Relaxed structures from a DFT study of Co on Si's site near the interface of pseudomorphic Si0.75Ge0.25 on Si(001)

They can include metastable forms and reference structures, such as a clean host or a free molecule. Learned potentials proposed many of the starting structures, and made any amorphous part.

A periodic cell (CoGe30Si209, net moment 1 μB), relaxed in HSE06:
240
Lattice="12.174 0 0 0 12.174 0 0 0 32.9198" pbc="T T T"
Si 7.914 0.599 0.681
Si 11.564 1.855 0.686
Si 3.038 3.031 0.707
Si 6.679 4.288 0.685
Ge 10.343 5.474 0.71
Si 1.83 6.682 0.705
Si 5.468 7.926 0.702
Ge 9.12 9.134 0.709
Ge 0.631 10.306 0.685
Si 4.27 11.565 0.71
Si 6.106 6.11 2.05
Ge 0.014 0.025 2.08
Si 3.661 1.214 2.075
Ge 7.311 2.444 2.077
Si 10.97 3.632 2.101
Si 2.406 4.848 2.056
Si 9.751 7.309 2.115
Si 1.231 8.476 2.104
Si 4.855 9.738 2.082
Si 8.469 10.979 2.081
Ge 4.249 5.496 3.435
Si 7.911 6.711 3.431
Si 1.867 0.609 3.46
Si 5.471 1.796 3.456
Si 9.166 3.029 3.471
Si 0.604 4.274 3.455
Si 11.581 7.891 3.47
Si 3.039 9.134 3.461
Si 6.668 10.353 3.454
Ge 10.305 11.568 3.488
Si 6.091 0.002 4.832
Ge 8.533 4.878 4.848
Si 3.61 7.319 4.837
Si 7.294 8.517 4.782
Si 10.971 9.708 4.818
Si 2.466 10.973 4.816
Si 9.723 1.243 4.887
Ge 1.211 2.431 4.864
Ge 4.87 3.623 4.874
Si 0.005 6.076 4.851
Si 7.892 0.64 6.214
Si 10.385 5.463 6.246
Si 1.821 6.682 6.22
Ge 5.481 7.883 6.2
Ge 9.133 9.081 6.195
Ge 0.615 10.368 6.212
Si 4.262 11.616 6.188
Si 11.537 1.82 6.266
Si 3.029 3.046 6.282
Si 6.71 4.249 6.26
Si 12.17 0.022 7.641
Si 3.655 1.218 7.611
Si 7.309 2.433 7.613
Si 10.96 3.646 7.628
Si 2.427 4.877 7.617
Si 6.082 6.049 7.619
Si 9.722 7.248 7.608
Si 1.204 8.501 7.574
Ge 4.884 9.792 7.59
Ge 8.546 10.979 7.611
Si 1.833 0.62 8.98
Si 5.481 1.841 8.964
Si 9.134 3.021 8.987
Si 0.611 4.264 8.993
Si 4.262 5.441 8.979
Si 7.908 6.645 8.966
Ge 11.55 7.921 8.996
Ge 3.002 9.156 8.985
Si 6.713 10.362 8.994
Si 10.378 11.574 9.035
Si 1.249 2.444 10.338
Si 8.499 4.837 10.336
Ge 6.117 0.026 10.383
Si 9.732 1.215 10.378
Si 4.872 3.63 10.354
Si 0.018 6.076 10.37
Ge 3.654 7.279 10.381
Ge 7.32 8.506 10.361
Si 10.953 9.757 10.423
Si 2.376 10.988 10.38
Si 3.048 3.04 11.724
Si 6.693 4.25 11.717
Ge 10.319 5.508 11.738
Si 7.948 0.637 11.799
Ge 11.602 1.797 11.751
Si 1.808 6.672 11.766
Si 5.494 7.876 11.769
Si 9.127 9.158 11.786
Si 0.613 10.33 11.781
Ge 4.221 11.576 11.777
Si 7.329 2.479 13.129
Si 2.545 4.883 13.079
Si 6.01 6.026 13.091
Si 9.652 7.323 13.148
Si 1.238 8.499 13.131
Si 3.616 1.256 13.152
Ge 11.006 3.676 13.185
Ge 4.871 9.693 13.19
Si 8.522 10.974 13.159
Si 0.018 12.128 13.169
Si 1.844 0.55 14.524
Ge 5.455 1.928 14.539
Si 9.113 3.093 14.54
Si 0.747 4.277 14.515
Co 4.266 5.479 14.53
Si 7.817 6.686 14.52
Ge 11.533 7.928 14.512
Si 10.353 11.555 14.521
Si 3.038 9.012 14.573
Si 6.714 10.381 14.556
Si 6.068 0.024 15.922
Ge 9.719 1.229 15.91
Ge 1.252 2.411 15.92
Si 8.496 4.9 15.909
Ge 0.038 6.064 15.932
Si 7.289 8.53 15.905
Si 10.941 9.765 15.925
Si 2.445 10.896 15.9
Si 4.839 3.782 15.999
Si 3.686 7.195 15.984
Si 7.874 0.606 17.305
Si 11.563 1.835 17.311
Si 3.067 3.053 17.341
Si 6.707 4.286 17.316
Si 10.324 5.467 17.287
Si 5.487 7.924 17.303
Si 9.119 9.127 17.274
Si 0.608 10.35 17.276
Si 4.249 11.556 17.273
Si 1.853 6.701 17.351
Si 9.74 7.307 18.643
Si 8.509 10.949 18.646
Si 0.002 12.173 18.649
Si 3.658 1.201 18.663
Si 7.3 2.44 18.664
Si 10.944 3.656 18.661
Si 2.43 4.866 18.696
Si 6.1 6.107 18.675
Si 1.213 8.54 18.667
Si 4.87 9.75 18.658
Si 1.823 0.608 20.017
Si 5.478 1.825 20.022
Si 9.127 3.04 20.024
Si 0.593 4.263 20.031
Si 4.269 5.484 20.029
Si 7.925 6.706 20.026
Si 11.559 7.917 20.014
Si 3.044 9.142 20.019
Si 6.694 10.351 20.021
Si 10.343 11.562 20.002
Si 6.091 0.002 21.382
Si 9.739 1.21 21.374
Si 1.211 2.433 21.378
Si 4.87 3.653 21.381
Si 8.524 4.872 21.379
Si 12.167 6.095 21.381
Si 3.651 7.313 21.379
Si 7.305 8.528 21.383
Si 10.949 9.743 21.373
Si 2.434 10.962 21.382
Si 7.917 0.608 22.739
Si 11.562 1.822 22.737
Si 3.039 3.046 22.734
Si 6.697 4.261 22.738
Si 10.346 5.481 22.741
Si 1.823 6.701 22.735
Si 5.478 7.917 22.737
Si 9.129 9.136 22.741
Si 0.603 10.35 22.733
Si 4.261 11.57 22.737
Si 12.171 -0.001 24.098
Si 3.65 1.222 24.094
Si 7.307 2.435 24.095
Si 10.956 3.652 24.095
Si 2.432 4.873 24.092
Si 6.086 6.088 24.094
Si 9.736 7.307 24.097
Si 1.213 8.525 24.095
Si 4.869 9.743 24.095
Si 8.522 10.959 24.102
Si 1.825 0.612 25.453
Si 5.478 1.827 25.451
Si 9.131 3.043 25.456
Si 0.608 4.263 25.453
Si 4.259 5.479 25.45
Si 7.912 6.696 25.455
Si 11.563 7.915 25.455
Si 3.041 9.135 25.451
Si 6.693 10.349 25.456
Si 10.348 11.568 25.46
Si 6.083 0.001 26.813
Si 9.739 1.22 26.819
Si 1.217 2.438 26.813
Si 4.869 3.653 26.809
Si 8.518 4.868 26.813
Si 12.171 6.088 26.814
Si 3.65 7.307 26.806
Si 7.304 8.522 26.812
Si 10.956 9.74 26.816
Si 2.434 10.96 26.811
Si 7.908 0.609 28.172
Si 11.567 1.831 28.175
Si 3.046 3.046 28.17
Si 6.691 4.258 28.171
Si 10.344 5.475 28.171
Si 1.827 6.699 28.168
Si 5.477 7.91 28.164
Si 9.129 9.132 28.173
Si 0.611 10.35 28.17
Si 4.258 11.568 28.173
Si 0.005 0.002 29.528
Si 3.652 1.222 29.533
Si 7.297 2.432 29.533
Si 10.956 3.654 29.539
Si 2.437 4.874 29.527
Si 6.077 6.084 29.527
Si 9.733 7.301 29.526
Si 1.221 8.525 29.528
Si 4.872 9.735 29.521
Si 8.52 10.96 29.532
Si 1.828 0.61 30.892
Si 5.473 1.827 30.9
Si 9.123 3.039 30.89
Si 0.617 4.266 30.889
Si 4.255 5.48 30.896
Si 7.901 6.696 30.881
Si 11.564 7.908 30.875
Si 3.054 9.125 30.887
Si 6.69 10.349 30.886
Si 10.351 11.574 30.883
Si 8.493 4.866 32.234
Si 0.02 6.098 32.242
Si 7.273 8.514 32.238
Si 10.953 9.735 32.215
Si 2.475 10.96 32.236
Si 9.742 1.218 32.255
Si 1.22 2.438 32.251
Si 4.856 3.654 32.261
Si 3.649 7.304 32.264
Si 6.086 12.171 32.254

A periodic cell (CoGe30Si209, charge -1, net moment 2 μB), relaxed in HSE06:
240
Lattice="12.174 0 0 0 12.174 0 0 0 32.9198" pbc="T T T"
Si 7.914 0.599 0.683
Si 11.563 1.855 0.69
Si 3.037 3.031 0.709
Si 6.678 4.288 0.687
Ge 10.343 5.473 0.714
Si 1.829 6.683 0.707
Si 5.468 7.926 0.704
Ge 9.12 9.134 0.711
Ge 0.63 10.306 0.688
Si 4.269 11.564 0.71
Ge 0.013 0.025 2.085
Si 3.661 1.214 2.076
Ge 7.31 2.443 2.081
Si 10.969 3.631 2.106
Si 2.405 4.849 2.059
Si 6.105 6.109 2.053
Si 9.75 7.308 2.12
Si 1.23 8.476 2.107
Si 4.853 9.738 2.083
Si 8.468 10.979 2.085
Ge 4.248 5.495 3.439
Si 7.909 6.71 3.436
Si 1.868 0.608 3.463
Si 5.469 1.795 3.46
Si 9.164 3.027 3.478
Si 0.603 4.274 3.46
Si 11.58 7.892 3.476
Si 3.039 9.134 3.465
Si 6.665 10.353 3.456
Ge 10.304 11.567 3.495
Si 6.088 0.001 4.838
Si 3.609 7.319 4.842
Si 7.288 8.518 4.784
Si 10.972 9.708 4.827
Si 2.467 10.973 4.822
Si 9.719 1.241 4.896
Ge 1.213 2.43 4.867
Ge 4.869 3.623 4.88
Ge 8.531 4.877 4.855
Si 0.004 6.077 4.858
Si 7.885 0.638 6.225
Si 1.821 6.682 6.228
Ge 5.478 7.883 6.208
Ge 9.126 9.083 6.196
Ge 0.619 10.367 6.222
Si 4.26 11.616 6.198
Si 11.538 1.818 6.267
Si 3.029 3.047 6.29
Si 6.707 4.249 6.268
Si 10.383 5.463 6.253
Si 0 0.025 7.648
Si 3.655 1.219 7.621
Si 7.303 2.433 7.623
Si 10.967 3.643 7.63
Si 2.428 4.877 7.627
Si 6.077 6.048 7.629
Si 9.709 7.251 7.609
Si 1.207 8.5 7.585
Ge 4.88 9.789 7.602
Ge 8.536 10.974 7.622
Si 1.833 0.63 8.994
Si 5.475 1.846 8.982
Si 9.14 3.018 8.983
Si 0.611 4.265 9.001
Si 4.26 5.441 8.994
Si 7.902 6.644 8.976
Ge 11.536 7.925 8.989
Ge 3.006 9.147 9.006
Si 6.707 10.348 9.013
Si 10.376 11.574 9.033
Si 8.504 4.827 10.331
Ge 6.112 0.021 10.39
Si 9.736 1.213 10.377
Si 1.264 2.457 10.362
Si 4.867 3.635 10.38
Si 0.001 6.087 10.361
Ge 3.653 7.269 10.412
Ge 7.296 8.488 10.392
Si 10.946 9.759 10.421
Si 2.377 10.991 10.386
Si 6.717 4.236 11.716
Ge 10.315 5.507 11.735
Si 7.955 0.623 11.797
Ge 11.598 1.808 11.753
Si 3.041 3.09 11.769
Si 1.77 6.685 11.758
Si 5.492 7.818 11.826
Si 9.127 9.149 11.788
Si 0.604 10.344 11.78
Ge 4.218 11.576 11.792
Si 7.327 2.453 13.126
Si 2.499 4.953 13.118
Si 1.238 8.522 13.126
Si 3.619 1.271 13.159
Ge 10.979 3.675 13.192
Si 6.054 5.953 13.15
Si 9.676 7.325 13.154
Ge 4.866 9.678 13.2
Si 8.524 10.963 13.161
Si 0.015 12.14 13.17
Si 1.837 0.582 14.524
Si 9.098 3.081 14.539
Si 0.707 4.296 14.5
Co 4.258 5.479 14.531
Si 7.859 6.669 14.513
Ge 11.547 7.94 14.511
Si 10.353 11.555 14.52
Ge 5.476 1.884 14.553
Si 3.013 9.056 14.586
Si 6.722 10.351 14.558
Ge 9.726 1.227 15.911
Ge 1.262 2.448 15.911
Si 4.929 3.781 15.942
Si 8.511 4.889 15.918
Ge 0.029 6.074 15.937
Si 3.612 7.209 15.931
Si 7.285 8.498 15.899
Si 10.937 9.767 15.925
Si 2.432 10.933 15.895
Si 6.082 12.164 15.917
Si 7.882 0.595 17.303
Si 11.577 1.844 17.303
Si 3.12 3.084 17.287
Si 6.732 4.258 17.324
Si 10.329 5.467 17.291
Si 5.445 7.899 17.256
Si 9.11 9.118 17.268
Si 0.603 10.362 17.275
Si 4.251 11.556 17.269
Si 1.838 6.728 17.352
Si 0.003 0.008 18.646
Si 3.665 1.225 18.634
Si 6.093 6.1 18.646
Si 9.736 7.306 18.642
Si 4.868 9.731 18.633
Si 8.512 10.942 18.645
Si 7.322 2.429 18.671
Si 10.954 3.657 18.662
Si 2.442 4.874 18.665
Si 1.198 8.55 18.671
Si 1.836 0.616 20
Si 5.482 1.825 20.012
Si 9.142 3.034 20.029
Si 0.612 4.265 20.014
Si 4.271 5.485 20.014
Si 7.912 6.705 20.01
Si 11.551 7.923 20.017
Si 3.044 9.142 20.008
Si 6.686 10.345 20.007
Si 10.345 11.563 20
Si 6.09 0 21.37
Si 9.747 1.208 21.378
Si 1.219 2.435 21.368
Si 4.873 3.655 21.369
Si 8.522 4.873 21.368
Si -0.001 6.093 21.369
Si 3.652 7.311 21.368
Si 7.302 8.526 21.373
Si 10.946 9.745 21.375
Si 2.439 10.966 21.369
Si 7.915 0.606 22.732
Si 11.572 1.821 22.733
Si 3.044 3.047 22.727
Si 6.698 4.262 22.73
Si 10.348 5.481 22.728
Si 1.826 6.701 22.727
Si 5.476 7.917 22.73
Si 9.124 9.138 22.737
Si 0.609 10.352 22.725
Si 4.263 11.571 22.731
Si 0.003 -0.001 24.095
Si 3.653 1.223 24.089
Si 7.307 2.435 24.089
Si 10.957 3.652 24.087
Si 2.434 4.873 24.086
Si 6.086 6.089 24.088
Si 9.738 7.306 24.089
Si 1.216 8.526 24.087
Si 4.869 9.743 24.09
Si 8.519 10.96 24.099
Si 5.479 1.828 25.448
Si 9.132 3.043 25.449
Si 0.609 4.264 25.447
Si 4.26 5.479 25.446
Si 7.913 6.695 25.448
Si 11.564 7.916 25.448
Si 3.042 9.135 25.447
Si 1.829 0.612 25.451
Si 6.692 10.349 25.454
Si 10.349 11.568 25.454
Si 6.083 0.002 26.811
Si 9.74 1.22 26.814
Si 1.218 2.439 26.81
Si 4.869 3.653 26.806
Si 8.519 4.867 26.808
Si 12.172 6.089 26.809
Si 3.651 7.306 26.803
Si 7.306 8.521 26.808
Si 10.957 9.74 26.811
Si 2.436 10.96 26.809
Si 7.909 0.609 28.169
Si 11.568 1.831 28.172
Si 3.046 3.047 28.168
Si 6.692 4.258 28.169
Si 10.345 5.475 28.167
Si 1.827 6.699 28.166
Si 5.478 7.91 28.162
Si 9.13 9.132 28.17
Si 0.611 10.35 28.167
Si 4.258 11.568 28.172
Si 0.005 0.003 29.527
Si 3.651 1.222 29.532
Si 7.298 2.432 29.532
Si 10.956 3.655 29.537
Si 2.437 4.874 29.526
Si 6.078 6.084 29.526
Si 9.733 7.301 29.524
Si 1.221 8.525 29.527
Si 4.872 9.735 29.521
Si 8.521 10.96 29.53
Si 1.827 0.61 30.892
Si 5.473 1.827 30.9
Si 9.124 3.04 30.89
Si 0.616 4.266 30.889
Si 4.255 5.48 30.896
Si 7.901 6.696 30.881
Si 11.563 7.907 30.875
Si 3.054 9.125 30.886
Si 6.691 10.349 30.885
Si 10.351 11.574 30.883
Si 8.493 4.866 32.235
Si 0.019 6.098 32.243
Si 7.273 8.514 32.239
Si 10.953 9.735 32.217
Si 2.474 10.96 32.236
Si 9.742 1.218 32.257
Si 1.22 2.438 32.252
Si 4.855 3.654 32.262
Si 3.649 7.304 32.264
Si 6.086 12.17 32.255

A periodic cell (CoGe30Si209, charge -1), relaxed in HSE06:
240
Lattice="12.174 0 0 0 12.174 0 0 0 32.9198" pbc="T T T"
Si 7.92 0.595 0.686
Si 11.569 1.851 0.691
Si 3.043 3.026 0.71
Si 6.685 4.284 0.69
Ge 10.349 5.471 0.716
Si 1.835 6.678 0.707
Si 5.474 7.921 0.706
Ge 9.126 9.131 0.714
Ge 0.636 10.302 0.689
Si 4.278 11.558 0.713
Ge 0.023 0.021 2.086
Si 3.673 1.208 2.077
Ge 7.321 2.44 2.085
Si 10.979 3.628 2.107
Si 2.416 4.845 2.06
Si 6.116 6.106 2.057
Si 9.761 7.306 2.124
Si 1.24 8.472 2.109
Si 4.867 9.732 2.09
Si 8.479 10.975 2.089
Ge 4.26 5.487 3.442
Si 7.924 6.703 3.442
Si 1.882 0.599 3.464
Si 5.481 1.787 3.464
Si 9.178 3.022 3.482
Si 0.616 4.268 3.461
Si 11.595 7.888 3.481
Si 3.051 9.125 3.468
Si 6.683 10.343 3.465
Ge 10.318 11.562 3.499
Si 3.626 7.311 4.847
Si 7.314 8.508 4.799
Si 10.992 9.705 4.835
Si 2.48 10.963 4.826
Si 6.103 12.167 4.842
Si 9.739 1.237 4.901
Ge 1.233 2.423 4.865
Ge 4.885 3.615 4.884
Ge 8.551 4.871 4.862
Si 0.023 6.07 4.859
Si 7.905 0.627 6.226
Si 1.839 6.671 6.232
Ge 5.497 7.872 6.213
Ge 9.161 9.069 6.215
Ge 0.638 10.362 6.236
Si 4.275 11.601 6.201
Si 11.565 1.809 6.27
Si 3.046 3.037 6.293
Si 6.726 4.237 6.272
Si 10.408 5.453 6.26
Si 3.67 1.205 7.622
Si 7.325 2.42 7.625
Si 11.004 3.633 7.632
Si 2.45 4.867 7.633
Si 6.101 6.037 7.633
Si 9.758 7.236 7.634
Si 1.227 8.487 7.592
Ge 4.899 9.777 7.607
Ge 8.561 10.967 7.627
Si 0.026 0.025 7.664
Si 1.859 0.632 9.018
Si 5.492 1.823 8.977
Si 9.176 2.997 8.97
Si 0.642 4.256 9.02
Si 4.283 5.428 8.998
Si 7.934 6.635 8.973
Ge 11.594 7.892 9.036
Ge 3.022 9.133 9.01
Si 6.73 10.339 9.013
Si 10.401 11.563 9.043
Si 8.565 4.814 10.305
Ge 6.127 0.004 10.396
Si 9.759 1.203 10.385
Si 1.301 2.465 10.396
Si 4.891 3.611 10.371
Si 0.086 6.056 10.434
Ge 3.677 7.258 10.416
Ge 7.325 8.48 10.387
Si 10.972 9.746 10.431
Si 2.391 10.975 10.39
Si 6.777 4.193 11.653
Ge 10.348 5.498 11.745
Si 7.969 0.614 11.8
Ge 11.623 1.8 11.764
Si 3.091 3.095 11.811
Si 5.523 7.8 11.811
Si 9.144 9.142 11.788
Si 0.625 10.323 11.791
Ge 4.233 11.54 11.794
Si 1.886 6.625 11.862
Si 7.344 2.45 13.122
Si 6.04 5.867 13.064
Si 1.249 8.496 13.142
Si 3.637 1.238 13.152
Ge 11.03 3.678 13.204
Si 9.661 7.311 13.151
Ge 4.87 9.641 13.205
Si 8.527 10.952 13.161
Si 0.026 12.124 13.177
Si 2.728 4.92 13.307
Si 1.847 0.565 14.527
Ge 5.457 1.945 14.542
Si 9.117 3.093 14.533
Si 0.771 4.295 14.521
Co 4.396 5.74 14.532
Si 7.812 6.663 14.488
Ge 11.535 7.925 14.512
Si 10.351 11.552 14.52
Si 3.02 9.009 14.605
Si 6.707 10.368 14.554
Si 4.76 3.939 15.768
Si 6.055 0.026 15.9
Ge 9.707 1.227 15.905
Ge 1.234 2.423 15.923
Si 8.479 4.899 15.9
Ge 0.011 6.061 15.944
Si 7.251 8.499 15.887
Si 10.922 9.759 15.923
Si 2.431 10.908 15.899
Si 3.543 7.146 16.015
Si 6.619 4.312 17.22
Si 7.852 0.609 17.29
Si 11.545 1.841 17.306
Si 3.094 3.119 17.255
Si 10.294 5.47 17.283
Si 5.415 7.913 17.263
Si 9.082 9.119 17.257
Si 0.584 10.364 17.274
Si 4.236 11.574 17.263
Si 1.764 6.739 17.414
Si 12.154 0.011 18.644
Si 3.647 1.255 18.607
Si 7.247 2.473 18.599
Si 6.065 6.112 18.636
Si 9.712 7.312 18.637
Si 4.846 9.752 18.631
Si 8.485 10.952 18.631
Si 10.921 3.663 18.653
Si 2.406 4.872 18.677
Si 1.158 8.577 18.702
Si 1.819 0.636 19.982
Si 5.457 1.84 19.994
Si 9.079 3.055 19.984
Si 0.575 4.266 20.019
Si 4.245 5.494 20.009
Si 7.887 6.709 20.002
Si 11.512 7.936 20.03
Si 3.025 9.158 20.011
Si 6.667 10.355 20.003
Si 10.317 11.568 19.991
Si 9.703 1.227 21.346
Si 6.07 0.015 21.358
Si 1.192 2.44 21.366
Si 4.851 3.664 21.363
Si 8.497 4.88 21.359
Si 12.148 6.101 21.369
Si 3.632 7.322 21.364
Si 7.281 8.533 21.366
Si 10.914 9.76 21.381
Si 2.422 10.988 21.36
Si 7.893 0.616 22.723
Si 11.535 1.829 22.715
Si 3.023 3.055 22.721
Si 6.677 4.268 22.725
Si 10.324 5.484 22.724
Si 1.806 6.71 22.723
Si 5.458 7.924 22.727
Si 9.097 9.145 22.739
Si 0.59 10.366 22.716
Si 4.246 11.585 22.724
Si 12.151 0.01 24.083
Si 3.637 1.233 24.086
Si 7.29 2.443 24.084
Si 10.939 3.657 24.082
Si 2.418 4.881 24.081
Si 6.071 6.096 24.085
Si 9.72 7.311 24.086
Si 1.2 8.538 24.08
Si 4.854 9.754 24.083
Si 8.498 10.97 24.096
Si 1.809 0.62 25.442
Si 5.465 1.834 25.445
Si 9.117 3.046 25.446
Si 0.594 4.267 25.442
Si 4.246 5.484 25.443
Si 7.899 6.699 25.447
Si 11.55 7.921 25.442
Si 3.028 9.142 25.441
Si 10.332 11.572 25.45
Si 6.675 10.356 25.452
Si 6.072 0.008 26.81
Si 9.729 1.224 26.812
Si 1.207 2.445 26.806
Si 4.86 3.659 26.804
Si 8.509 4.871 26.807
Si 12.162 6.094 26.804
Si 3.641 7.313 26.799
Si 7.295 8.527 26.806
Si 10.946 9.744 26.807
Si 2.423 10.968 26.802
Si 7.901 0.611 28.168
Si 11.56 1.833 28.171
Si 3.038 3.049 28.166
Si 6.685 4.26 28.168
Si 10.338 5.477 28.165
Si 1.819 6.701 28.162
Si 5.47 7.913 28.16
Si 9.122 9.134 28.168
Si 0.603 10.352 28.164
Si 4.248 11.571 28.169
Si 0.002 0.004 29.526
Si 3.647 1.225 29.532
Si 7.295 2.434 29.532
Si 10.953 3.657 29.536
Si 2.433 4.877 29.524
Si 6.074 6.087 29.525
Si 9.729 7.303 29.523
Si 1.218 8.527 29.525
Si 4.868 9.738 29.519
Si 8.517 10.962 29.529
Si 1.827 0.609 30.893
Si 5.473 1.826 30.901
Si 9.123 3.039 30.891
Si 0.616 4.265 30.888
Si 4.255 5.479 30.896
Si 7.9 6.695 30.881
Si 11.563 7.907 30.873
Si 3.053 9.124 30.886
Si 6.69 10.348 30.885
Si 10.351 11.573 30.883
Si 8.497 4.866 32.237
Si 0.022 6.097 32.243
Si 7.276 8.514 32.24
Si 10.956 9.733 32.217
Si 2.479 10.959 32.238
Si 9.746 1.218 32.258
Si 1.223 2.438 32.252
Si 4.859 3.653 32.263
Si 3.653 7.303 32.265
Si 6.09 12.169 32.256
